Simulation summary

Pb2TiCaO6 (P4mm, no. 99), +0.75% (001) biaxial strain
functional: HSE06
computed minimum direct band gap: 3.037 eV

Hg2CdMgS4 (R3m, no. 160)
functional: HSE06
computed minimum direct band gap: 1.258 eV

Hf3S4Se2, two-dimensional crystal
functional: r²SCAN
computed minimum direct band gap: 1.227 eV

BiLaZn2O6 (R-3, no. 148), sheared by +1.8% between the [11-20] and [1-100] axes
functional: N12
computed minimum direct band gap: 2.070 eV

AuBiTe (C2/c)
functional: HISS
computed minimum direct band gap: 1.009 eV
orientationally averaged effective hole mass (harmonic average): 0.349 m_0

cyclododecasulfur (S), +1.6% (010) biaxial strain
functional: HSE06+D3(BJ)
computed minimum direct band gap: 3.392 eV

SOI2 (P2_1/c, no. 14), under 1 GPa pressure
functional: CAM-B3LYP
computed minimum direct band gap: 4.648 eV

ordered Ba0.5Sr0.5O2 (C2/m, no. 12), under 4 GPa pressure
functional: sX-LDA
computed minimum direct band gap: 4.124 eV
median energy of optical transitions: 11.51 eV

InScS2 (P6_3/mmc, no. 194), +0.5% (10-10) biaxial strain
functional: r²SCAN
computed minimum direct band gap: 1.648 eV

Y2SeO6 (I-42m, no. 121), with the lattice vectors of Y2SO6
functional: evGW@r2SCAN
computed minimum direct band gap: 7.764 eV

CuBa2LiAs2 (P-6m2, no. 187)
functional: HSE06
computed minimum direct band gap: 1.154 eV

Bi2O2Se (I4/mmm), -1.6% uniaxial strain along [100]
functional: revPBE0
computed minimum direct band gap: 2.869 eV